gas-phase reaction ZrPh4 → ZrPh3 + Ph
functional: ωB97M(2)//PBE0-D3(BJ)
remark: not checked against measurements
bond dissociation enthalpy (BDE) at 298 K: 353.5 kJ/mol

amorphous In-Zn-O with In:Zn = 1:3, O atom (of those within 4 Å) whose 1s level changes most at an O vacancy (charge 0)
functional: r2SCAN ΔSCF
remark: not checked against measurements; a learned potential made the glass; most sites may ionize in a larger cell; some sites aren't minima in HSE06; some sites include a lasting rearrangement of the glass
O 1s core-level shift (CLS) averaged over the 3 sites with 4 Zn as bonded neighbours and referenced to the mean O binding energy in the defect-free film: 0.02 eV

gaseous HfCp2(OH)2⁻, doublet, anion of: bis(cyclopentadienyl)dihydroxohafnium
functional: ωB97X-D3(BJ)
remark: more diffuse functions might bind the anion more; the ion is at best metastable
greatest angle between the Hf–Cp and Hf–O vectors: 109 °
θ_O-Hf-O: 80 °

alpha-quartz silicon dioxide, defect pair of carbon substituting for oxygen and boron substituting for silicon, charge 0, C1 symmetry, local vibrational mode: the highest of 3, mainly a stretch of O-B
functional: PBEsol at r2SCAN's lattice
remark: its lab check passed, but had no case like this
harmonic frequency: 1356 cm^-1

pristine rutile SnO2(110), etch step Cl2(g) → Cl (on 1 O) + Cl (on 1 Sn) (Cl2 breaking its Cl-Cl bond), supercell cross-section 1.29 nm²
functional: HSE06-D3(BJ)//r2SCAN+rVV10
remark: sensitive to the slab's thickness
calculated thin-slab bandgap (before the etch step, surface states included): 2.39 eV
slab HOMO energy vs. vacuum before the reaction step: -8.66 eV
LUMO level of the slab before the etch step (E_vac = 0): -6.28 eV
calculated HOMO–LUMO gap of the thin slab at the transition state, including surface states: 2.41 eV
calculated HOMO–LUMO gap of the thin slab with the reaction products adsorbed, including surface states: 2.24 eV

dissociation of TaH2F⁻ into TaHF⁻ and H in the gas phase
functional: ωB97M-V//ωB97X-D3(BJ)
remark: not checked against measurements; a ground state's spin is unsure
0 K dissociation energy: 2.82 eV

clean monoclinic HfO2(-111) surface, C atom (bonded to 3 H and N; C-N 1.46 Å) of intact adsorbed Hf(NMe2)4, surface coverage 0.76 nm⁻²
functional: PBEsol ΔSCF on r2SCAN+rVV10 geometries
remark: not checked against measurements
core-level shift (CLS) of C 1s referenced to the C atom with 3 H and one N as nearest neighbors in an isolated Hf(NMe2)4 molecule: -0.19 eV

gaseous P(OEt)2, name: diethoxophosphorus
functional: r2SCAN-D4//ωB97X-D3(BJ)
remark: not checked against measurements
ionisation energy (vertical): 7.43 eV
AIE: 6.31 eV
vertical electron affinity EA_v: 0.17 eV
adiabatic electron affinity (AEA): 0.47 eV
vertical photodetachment energy of the anion: 0.72 eV

gaseous Co(NO), name: nitrosylcobalt
functional: r2SCAN-D4//ωB97X-D3(BJ)
remark: a ground state's spin is unsure; lacks the spin-orbit correction; a species has a lower electronic state than the one used; not a one-electron transition, so may not be a spectrum's first strong band
ionisation energy (vertical): 7.53 eV

Ru(0001) with 4.0 F/nm² on the terrace, etch step *RuF + *F → RuF2(g) (the Ru is an adatom, and takes F from the terrace), 1.01 nm^2 surface supercell
functional: RPBE//r2SCAN+rVV10
remark: not checked against measurements
energy barrier: 0.54 eV
energy barrier of the back reaction from the adsorbed products: 0.21 eV

elementary step cyclo[C(CH2CH3)CH2CH2CH2CH2]* → cyclo[C(CH2CH3)CH2CH2CH2CH]* + H* on the Al/Ni-terminated NiAl(110) surface
functional: harmonic transition-state theory on RPBE//rev-vdW-DF2
200 °C forward rate constant, log10(k/s⁻¹): 13.0
300 °C forward rate constant, log10(k/s⁻¹): 13.1
400 °C forward rate constant, log10(k/s⁻¹): 13.1
log10 of the backward rate constant in site⁻¹ s⁻¹ at 300 °C and unit coverages: 6.8

diamond-cubic Ge in Fd-3m, vacancy of Ge next to interstitial F, net spin 1 μB at charge 0 and 2 μB at charge -1
functional: HISS
remark: the spin is unsure
configuration coordinate displacement ΔQ for the 0/-1 transition: 3.39 amu^½ Å
largest atomic displacement between the 0 and -1 charge states: 0.16 Å

Zr2Cd in I4/mmm, r2SCAN structure
functional: LAK + Boltzmann transport with a constant mean free path
remark: not checked against measurements
three-axis average of the transverse orbital MR at a field-mean free path product of 100 T nm: 1.3 %
three-axis average of the transverse orbital MR at a field-mean free path product of 1000 T nm: 52 %
ordinary (orbital) longitudinal magnetoresistance averaged over three axes at a field–mean-free-path product of 100 T nm: 0.68 %
ordinary (orbital) longitudinal magnetoresistance averaged over three axes at a field–mean-free-path product of 1000 T nm: 16 %

amorphous HfO2 layer between Pt(111) electrodes, interface index 2
functional: PBEsol
remark: one small model of the interface; the same calculation in HSE06 failed its lab check
n-type Schottky barrier height (metal Fermi level to oxide CBM): 2.53 eV

isolated system of one neutral nitrogen atom and one neutral iridium atom, ΔE = E_pair − ΣE_atom, lowest electronic state identified
functional: scalar-relativistic PBE0
remark: not checked against measurements
energy relative to the separated atoms at R = 0.5 Å: 811.3 eV
energy relative to the separated atoms at R = 0.6 Å: 444.9 eV
energy relative to the separated atoms at R = 0.7 Å: 244.6 eV

aluminum (Al) in Fm-3m, Ti-F complex (substitutional Ti and off-center substitutional F on two Al sites), periodic simulation cell of 108 sites
functional: PBEsol on rescaled r2SCAN geometries
remark: not checked against measurements; takes r2SCAN's k-mesh correction, which is too large for this functional; may include binding to the vacancy beside F; the interaction reaches far, so further shells and periodic images may matter; may not be converged with the k-mesh; only an order of magnitude, with no vibrational entropy
common logarithm of the equilibrium pair formation constant at 100 °C (pairs over the product of unbound solutes, each normalised per host atom, at infinite dilution): 2.5
common logarithm of the equilibrium pair formation constant at 400 °C (pairs over the product of unbound solutes, each normalised per host atom, at infinite dilution): 1.9

amorphous In-Zn-O with In:Zn = 1:1, O atom (bonded to 2 In and 2 Zn; 3.74 Å from the defect) at interstitial H (charge -1; as a hydroxyl; nearest metals In at 2.6 Å, In at 2.7 Å, In at 2.7 Å, Zn at 2.9 Å and Zn at 3.1 Å)
functional: HSE06 on r2SCAN geometries
remark: such values missed their lab check; a learned potential made the glass; metals trap two of the electrons, and in HSE06 such forms are almost never as stable as charge +1; includes a lasting rearrangement of the glass
electric quadrupole coupling constant C_Q of the O-17 nucleus: 2.34 MHz

step in which adsorbed CHCHCHCHCC and adsorbed O react to give adsorbed CCHCHCHCC and adsorbed OH on Cu(111)
functional: harmonic transition-state theory on rev-vdW-DF2
remark: this method missed its lab check on barriers
log10 of the forward rate constant in site⁻¹ s⁻¹ at 200 °C and unit coverages: 5.5
log10 of the forward rate constant in site⁻¹ s⁻¹ at 300 °C and unit coverages: 6.9
log10 of the forward rate constant in site⁻¹ s⁻¹ at 400 °C and unit coverages: 7.9
log10 of the backward rate constant in site⁻¹ s⁻¹ at 300 °C and unit coverages: 2.8

single copper atom on the (110) face of iridium
functional: PBEsol
remark: the same calculation in r2SCAN+rVV10 missed its lab check on barriers
E_a for hopping along the fast-diffusion direction: 0.666 eV
adatom migration barrier for hopping in the second most favorable direction: 1.268 eV
exchange-mechanism migration barrier of the adatom at the surface: 1.425 eV

N vacancy near the interface of Si3N4 on the polar faces of Al0.25Ga0.75N, 5.8 Å into the Al0.25Ga0.75N from interface 2 (N-face (000-1) Al0.25Ga0.75N against Si3N4), site bonded to 2 Al + 2 Ga
functional: HSE06
remark: one site in one model; shallow levels aren't counted
equilibrium trap charge state with the Fermi level at E_v of Al0.25Ga0.75N: 3 e
stable charge q at the Al0.25Ga0.75N conduction-band edge Fermi level position: 0.00 e

an isolated pair of neutral Si and Ga atoms, lowest electronic state found, relative to the separate atoms
functional: scalar-relativistic LDA
remark: not checked against measurements
energy relative to the separated atoms at R = 1.8 Å: -0.622 eV
energy relative to the separated atoms at R = 2 Å: -2.201 eV
energy relative to the separated atoms at R = 2.2 Å: -2.929 eV

Br-substituted SnO2 (P42/mnm, O-site dopant fraction x = 2.08%, N_Br = 1.1×10²¹ cm⁻³), periodic array of neutral dopants, at the undoped r2SCAN lattice, site symmetry m, no spin-orbit coupling
functional: TASK on r2SCAN geometries
remark: not checked against measurements; another form is close in energy, and other methods may prefer it
Ω_cell × rms electron–dopant matrix element M_kk′ for k and k′ 0.65 Å⁻¹ apart at 1.50 eV from the band edge: 74 eV Å³

the gas-phase dissociative electron attachment e⁻ + TaClBr2 → TaClBr⁻ + Br
functional: PBE0-D3(BJ)//ωB97X-D3(BJ)
remark: not checked against measurements; a ground state's spin is unsure
minimum energy thermochemically required for the reaction at 0 K: 2.70 eV

gaseous In(Me-amd), name: (N,N'-dimethylacetamidinato)indium
functional: CCSD(T)//ωB97X-D3(BJ)
remark: not checked against measurements
ionisation energy (vertical): 7.39 eV
AIE: 7.07 eV

cubic diamond (carbon), substitutional indium impurity, q = +1, 2 unpaired spins
functional: HSE06 (partly with r2SCAN force constants) + T-matrix
remark: not checked against measurements; leaves out scattering by the defect's spin or reorientation; rough, as its spin state depends on the k-points
frequency of resonant phonon scattering: 5.3 THz

diffusion of the interstitial H in bulk CsCl-type RhAl
functional: PBEsol
remark: not checked against measurements
migration barrier E_m: 0.35 eV

tetragonal ZrO2:Y,Ta (P42/nmc, 6.25% Y and 6.25% Ta relative to all cations), fully relaxed Zr28Y2Ta2O64 supercell, one special quasi-random structure
functional: r2SCAN+rVV10
mean atomic charge of Y from Bader analysis: 2.26 e
mean atomic charge of Zr from Bader analysis: 2.70 e
mean atomic charge of Ta from Bader analysis: 3.00 e
mean atomic charge of O from Bader analysis: -1.34 e

molybdenum (Mo) in Im-3m, under [100] uniaxial compressive stress
functional: RPBE
remark: not checked against measurements
ideal strength in compression (first peak of true stress vs. strain): 36.7 GPa
compressive strain (L_0 − L)/L_0 at the stress peak: 10.7 %

the reaction SiFI3* → SiFI2* + I* on Ru/Si-terminated CsCl-type RuSi(110)
functional: optB88-vdW//rev-vdW-DF2
remark: the same calculation in rev-vdW-DF2 missed its lab check; the saddle is mainly another motion than the bond's breaking
activation energy from the adsorbed reactant: 0.06 eV
transition-state energy referenced to the vapor-phase reactant: -1.07 eV

CF3COOH adsorption complex on an isolated two-dimensional MoS2 single layer, molecular adsorption, coverage 0.72 nm⁻²
functional: r2SCAN+rVV10
distortion energy of the surface on adsorption: 0.00 eV
adsorbate preparation energy: 0.01 eV
adsorbate-slab interaction energy, excluding deformation energies: -0.37 eV
dispersion component of the adsorption energy from the nonlocal correlation functional: -0.25 eV

amorphous InGaZnO4 cooled from the melt at 3 K/ps, O atom (bonded to 2 Ga and 2 Zn; 3.95 Å from the defect) at interstitial H (charge -1; as H on metal; nearest metals Zn at 1.7 Å, Ga at 1.8 Å, Ga at 3.0 Å, Zn at 3.3 Å and Ga at 3.3 Å)
functional: LAK on r2SCAN geometries
remark: such values missed their lab check; a learned potential made the glass; usually not the lowest form at this charge; includes a lasting rearrangement of the glass
electric quadrupole coupling constant C_Q of the O-17 nucleus: 4.30 MHz

c-CH2CH2CHCHCH/Rh(211)
functional: rev-vdW-DF2
remark: this method missed its lab check
E_form using CH4 gas and H2 gas as references: 3.11 eV